First-principles data

Crystal & Space group & Method & Mean atomic volume [Å^3/atom] \\
\hline
Cs2MnI6 & Fm-3m & r2SCAN & 42.6 \\